Simulation summary

Formula; Case; Functional; Remark; Result
β-Si₃N₄(0001) surface with OH and NH densities of 6.0 and 6.0 nm⁻², respectively; bis(dimethylamino)dimethylsilane adsorbed, slab cell with a surface area of 1.50 nm²; optB88-vdW//r2SCAN+rVV10; "not checked against measurements; the slab has a lower form"; non-dissociative adsorption energy (negative if bound) -1.14 eV
amorphous HfO₂ with 6.7 OH/nm²; "reaction O-H* + Hf(NMe2)4 → O-Hf(NMe2)3* + HNMe2 (Hf(NMe2)4 = tetrakis(dimethylamido)hafnium) at a full inhibitor layer of trimethoxy(propyl)silane (bound by Si(nPr)(OMe)3 + H* → SiC5H13O2* + CH4O; 2.5 per nm²), slab cell with a surface area of 1.19 nm²"; r2SCAN+rVV10; "not checked against measurements; an unconfirmed saddle; one patch of a glass that a learned potential made"; "ΔE‡ relative to the separated reactants 1.74 eV; barrier height measured from the adsorbed state 2.43 eV; inhibitor-induced shift in transition-state energy (inhibited minus uninhibited surface, each at its best site) 3.80 eV"
Ti(CH3CH(CH3)OH)(CH3CH(CH3)O)2(NH) adsorbed on N/Ti-terminated TiN(100); -; optB88-vdW//rev-vdW-DF2; the same calculation in rev-vdW-DF2 missed its lab check; reaction energy of formation from solid titanium and the gases CH₄, H₂O, NH₃ and H₂ -0.23 eV
zero-bias MIM junction of FE Hf₀.₅Zr₀.₅O₂(001) (Pca2_1) with Mo(110) on both sides; 8 cation planes thick, ordered alloy, bcc Mo strained to fit the film, abrupt single-domain model, polarization counted from cubic fluorite, with 1 O removed for each outermost cation at its top interface, polarized away from the top interface; LDA on r2SCAN+rVV10 geometries; not checked against measurements; n-type Schottky barrier shift at the top interface with respect to the stoichiometric case -0.22 eV
uncovered (111) face of iridium; "C atom (bonded to 3 H and N; one of 2 alike) of intact adsorbed SiMe3(NMe2), coverage 0.98 × 10¹⁴ cm⁻²"; RPBE ΔSCF on r2SCAN+rVV10 geometries; its lab check passed, but had no case like this; binding energy of the C 1s photoemission line (zero at the Fermi level, calibrated using one measured line) 285.10 eV
an isolated pair of neutral Ni and Ba atoms; lowest electronic state found, relative to the separate atoms; scalar-relativistic CCSD(T); not checked against measurements; "E_int at R = 1.6 Å 6.522 eV; E_int at R = 1.8 Å 0.907 eV; E_int at R = 2 Å -1.089 eV"
Co→Al substitution (Co in place of Al) at the Σ3 (111)[1-10] symmetric tilt GB in CsCl-structure RuAl; preferred segregation site, areal solute density 1/0.62 nm⁻²; r2SCAN meta-GGA; -; "nearest Ru neighbor distance of the Co solute 2.51 Å; nearest Al neighbor distance of the Co solute 3.04 Å; q_Bader of the Co solute 0.31 e; atomic magnetic moment of the Co solute, Hirshfeld partitioning 2.09 μB; V_Voronoi of the Co solute 14.1 Å3"
amorphous Al₂O₃ with 7.2 OH/nm²; "band of the Al-O stretch of OH bonded to Al (mixed with the bend of OH bonded to Al; motion of the slab's own bonds; the 2nd highest in wavenumber of 3 such; one mode per cell), A_cell = 1.1 nm²"; DFT (PBEsol); "not checked against measurements; one small patch, and a learned potential made the glass; rough, from few k-points"; integrated IR absorption intensity per cell, summed over both in-plane polarisations 94 km/mol